formula; case; functional; remark; result
a-SiO2 with a low mass density; reaction Si-O + H2 → Si-H + H-O of one molecule with one Si-O bond, minimum from a search over such bonds; PBE0-D3(BJ) on r2SCAN+rVV10 geometries; "barely checked against measurements; the glass is a bond-switching model; probably about 0.2 eV too low, to judge by coupled cluster on molecules"; ETS (vs. free gas + empty glass) 1.94 eV
glassy Na2Si2O5; reaction Si-O + HF → Si-F + H-O of one molecule with one Si-O bond, one scissile bond (1.57 Å, chosen for a low TS), attacked Si center bound to 4 O, leaving-group O to 1 Si and 3 Na at 94°, 99° and 127° to the scissile bond; rev-vdW-DF2 on r2SCAN+rVV10 geometries; "barely checked against measurements; a learned potential made the glass; other bonds change too; probably about 0.2 eV too low, to judge by coupled cluster on molecules; the search is unsure in glasses with a metal; the attacked bond doesn't fully break; a higher saddle may lie on the way"; ETS (vs. free gas + empty glass) -0.67 eV
glassy Si2N2O; reaction Si-N + CH3OH → Si-OCH3 + H-N of one molecule with one Si-N bond, for one 1.74 Å Si–N linkage singled out for a low-lying reaction product, its attacked Si joined to 1 O and 3 N and its outgoing N bridging 3 Si at 115° and 121° to the linkage; PBE0-D3(BJ) on r2SCAN+rVV10 geometries; "barely checked against measurements; a learned potential made the glass; probably about 0.2 eV too low, to judge by coupled cluster on molecules; the attacked bond doesn't fully break"; ETS (vs. free gas + empty glass) 1.53 eV
glassy Hf2Si2O5N2; reaction Si-O + H2 → Si-H + H-O of one molecule with one Si-O bond, at one 1.59 Å bond picked as typical, with the attacked Si bonded to 2 O and 2 N, and the leaving O to 1 Si and 1 Hf at an angle of 171° to the bond; r2SCAN on r2SCAN+rVV10 geometries; "barely checked against measurements; a learned potential made the glass; other bonds change too; probably about 0.2 eV too low, to judge by coupled cluster on molecules; the search is unsure in glasses with a metal; the attacked bond doesn't fully break"; "ETS (vs. free gas + empty glass) 2.52 eV; barrier to reaction from the molecule's energetically most favourable state beside the bond 2.69 eV"
low-k organosilicate glass (SiCOH) with a 1:1 CH3:Si ratio (Si22C22O33H66 supercell); reaction Si-CH3 + H2S → Si-SH + CH4 of one molecule with one Si-CH3 bond, typical bond of 1.84 Å, Si under attack with bonds to O at 1.63, 1.63, 1.63 Å and to C at 1.84 Å, leaving C bonded to 3 H and 1 Si, making 111°, 111° and 111° with the bond; r2SCAN on r2SCAN+rVV10 geometries; "barely checked against measurements; the glass is a bond-switching model; probably about 0.2 eV too low, to judge by coupled cluster on molecules"; "ETS (vs. free gas + empty glass) 2.65 eV; barrier to reaction from the molecule's energetically most favourable state beside the bond 2.44 eV"
glassy SnO2; reaction Sn-O + H2 → Sn-H + H-O of one molecule with one Sn-O bond, minimum from a search over such bonds; r2SCAN+rVV10; "barely checked against measurements; a learned potential made the glass; probably about 0.2 eV too low, to judge by coupled cluster on molecules; the search is unsure in glasses with a metal; reducing the cations instead may be far more favourable; the attacked bond doesn't fully break; the H passes by way of another atom"; ETS (vs. free gas + empty glass) 0.49 eV
porous organosilicate glass (SiCOH) with two methyl groups to three Si (modelled as Si27C18O45H54); reaction Si-CH3 + H2S → Si-SH + CH4 of one molecule with one Si-CH3 bond, lowest found in a search over such bonds; PBE0-D3(BJ) on r2SCAN+rVV10 geometries; "barely checked against measurements; the glass is a bond-switching model; probably about 0.2 eV too low, to judge by coupled cluster on molecules"; ETS (vs. free gas + empty glass) 2.10 eV
glassy GeSe2; reaction Se-Se + HBr → Se-Br + H-Se of one molecule with one Se-Se bond, minimum from a search over such bonds; r2SCAN+rVV10; "barely checked against measurements; a learned potential made the glass; probably about 0.2 eV too low, to judge by coupled cluster on molecules"; ETS (vs. free gas + empty glass) 0.67 eV
hydrogenated amorphous silicon-carbon alloy (a-SiC:H) with 42 at.% H (model composition Si40C44H60); reaction Si-C + HCl → Si-Cl + H-C of one molecule with one Si-C bond, for a representative 1.95 Å bond between the Si under attack (bound to 1 H, 3 C) and the leaving-group C (bound to 4 Si, at 108°, 109° and 110° to the bond); r2SCAN+rVV10; "barely checked against measurements; the glass is a bond-switching model; probably about 0.2 eV too low, to judge by coupled cluster on molecules; the highest of 2 saddles; a higher saddle may lie on the way"; "ETS (vs. free gas + empty glass) 2.93 eV; barrier to reaction from the molecule's energetically most favourable state beside the bond 2.24 eV"
glassy Al2SiO5; reaction Al-O + HCl → Al-Cl + H-O of one molecule with one Al-O bond, at one representative 1.81 Å Al–O bond, attacked Al coordinated by 4 O, leaving O by 1 Si and 2 Al at 112° and 122° to that bond; r2SCAN on r2SCAN+rVV10 geometries; "barely checked against measurements; a learned potential made the glass; other bonds change too; probably about 0.2 eV too low, to judge by coupled cluster on molecules; the search is unsure in glasses with a metal"; ETS (vs. free gas + empty glass) 2.30 eV
glassy InGaZnO4; reaction Ga-O + CH3OH → Ga-OCH3 + H-O of one molecule with one Ga-O bond, single reaction site picked for a low TS: breaking bond 1.84 Å, first shell of attacked Ga 4 O, first shell of leaving O 3 Ga, angles to the bond at leaving atom 114° and 152°; rev-vdW-DF2 on r2SCAN+rVV10 geometries; "barely checked against measurements; a learned potential made the glass; other bonds change too; probably about 0.2 eV too low, to judge by coupled cluster on molecules; the search is unsure in glasses with a metal; the attacked bond doesn't fully break; a higher saddle may lie on the way"; ETS (vs. free gas + empty glass) 1.23 eV
glassy Si4O5N2; reaction Si-N + HCl → Si-Cl + H-N of one molecule with one Si-N bond, minimum from a search over such bonds; r2SCAN on r2SCAN+rVV10 geometries; "barely checked against measurements; a learned potential made the glass; probably about 0.2 eV too low, to judge by coupled cluster on molecules; the attacked bond doesn't fully break"; ETS (vs. free gas + empty glass) -0.10 eV